Computed values

Within hybrid DFT (HSE06), CuSbTeS in P3m1 is found to have a volume of 24.7 Å³ per atom.

Within HSEsol, InGaTe2 in P63mc is found to have a net magnetic moment μ of 0.00 μ_B/atom.

Within hybrid DFT (HSE06), HfMo3O8 in P3m1 is found to have a computed lowest direct bandgap of 2.05 eV.

Y2TeS2 in P-3m1 (carriers: holes) was studied in PBEsol, with the gap widened to HSE06's, where its ion-clamped dielectric constant (Eg increased to the HSE06 value) equals 7.0 and its static permittivity εs (HSE06-corrected band gap) equals 17.8.

Within r2SCAN+rVV10, MgBe2Si2 in P-3m1 is found to have a ρ_calc of 2.16 g/cm^3, a decomposition energy (negative if stable) of 278 meV per atom, an E_coh of 3.63 eV/atom and a DOS at the Fermi level of 0.19 per eV per atom.

Within r2SCAN+rVV10, the (001) surface of ZrTiTe4 in P2/m is found to have an E_surf of 0.19 J/m2.

Within DFT (r2SCAN), Al2Nb6O11 in P-3m1 (temperature: 300, grain: 50) is found to have a max. principal κL (300 K, BTE, r2SCAN) of 29.46 W/m-K, an isotopically pure average lattice thermal conductivity at room temperature (r2SCAN, BTE) of 25.59 W/m-K, a proportion of heat-carrying phonon scattering due to four-phonon interactions in an r2SCAN BTE calculation at room temperature of 1.7 %, a κ-weighted median phonon MFP (r2SCAN, BTE, 300 K) of 157.3 nm, a lattice contribution to the thermal conductivity along a at room temperature (Boltzmann transport, r2SCAN functional) of 29.46 W/m-K and a lattice thermal conductivity along the b axis at room temperature (BTE, r2SCAN) of 29.46 W/m-K.

Ta5As4 in I4/m was studied in DFT (r2SCAN), where its modulus of rigidity equals 80 GPa and its Young's modulus equals 200 GPa.

Cs3In13As10 in R3m was studied in r2SCAN+rVV10, where its ρ_calc equals 5.68 g/cm^3, its decomposition energy (negative if stable) equals 33 meV per atom and its E_coh equals 2.96 eV/atom.

MgGeSe3 in C2/m was studied in DFT (r2SCAN), where its B0 equals 46 GPa.

Within Boltzmann equation in the hybrid HSE06, with O's mass set to 4, cubic barium tin oxide (temperature: 300, grain: 20, mass of: O, mass: 4.0) is found to have a direction-averaged κL (20 nm grains, 300 K, HSE06 phonon BTE, one element's mass modified) of 6.76 W/m-K.

Within DFT (r2SCAN), ZnGa2SnN4 in Pc is found to have a formation energy of -0.37 eV/atom.

Within hybrid DFT (HSE06), Er2NiH6 in I4/mmm (remark: 4f levels left out) is found to have a computed band gap of 0.00 eV.

Within DFT (r2SCAN), ScSiO2N in C2/m is found to have an electronic contribution to the dielectric constant from r2SCAN of 4.29.

Within SCAN, Be4GeSi in Cmmm is found to have a computed band gap of 0.00 eV.

Sc3Zr4Tc16Al in P3m1 was studied in DFT (PBEsol), where its modulus of rigidity equals 47 GPa and its Young's modulus equals 131 GPa.

Rb3Li4Mg4H5F10 in Amm2 was studied in the Bethe-Salpeter equation (on r2SCAN's bands), where its S1 exciton binding energy (BSE) equals 1.052 eV, its singlet–triplet energy gap ΔEST equals 824.2 meV, its oscillator strength of the first bright exciton along its strongest polarization direction equals 4.1 per nm³, its total oscillator strength density of the lowest-lying bright exciton equals 1.36 per nm³, its energy spacing from the lowest singlet exciton (S1) to the first nondark one equals 0.000 meV and its energy of the first bright exciton relative to the lowest singlet exciton equals 0.000 meV.

Within DFT (r2SCAN), CsNaSnF6 in Pbcn is found to have a B0 of 27 GPa.

Within PBEsol, on the structure from r2SCAN+rVV10, Ag2TeCl6 in P-31m is found to have an ε∞ (PBEsol) of 6.95.

Within Boltzmann equation in r2SCAN+rVV10, CdSnP2 (cadmium tin phosphide) in P-4m2 (temperature: 300) is found to have an average lattice thermal conductivity at room temperature (r2SCAN+rVV10) of 19.3 W/m-K, a lattice thermal conductivity along the least conductive direction at room temperature (BTE, r2SCAN) of 17.01 W/m-K, an anisotropy factor κ_lat(max)/κ_lat(min) at room temperature from the BTE with the r2SCAN meta-GGA of 1.20, an average phonon broadening relative to mode frequency at room temperature from the BTE with the r2SCAN functional of 0.40 % and a Wigner coherence term as a fraction of the total lattice thermal conductivity at room temperature (r2SCAN, Boltzmann transport) of 0.00 %. Experimentally, CdSnP2 (chalcopyrite, I-42d) has a thermal conductivity of 14 W/(m K) (300 K).

Within DFT (r2SCAN), LaRhC (001) in P4_2/mmc is found to have an E_surf of 1.46 J/m2.

Ti2Cu2B3 in Cmcm was studied in DFT (r2SCAN), where its B0 equals 206 GPa.

Ag2HgSnTe3S in Cm was studied in r2SCAN+rVV10, where its formation energy equals -0.17 eV/atom.

Within hybrid DFT (HSE06), Rb5AlO4 in P2_1/c is found to have a computed lowest direct bandgap of 3.07 eV.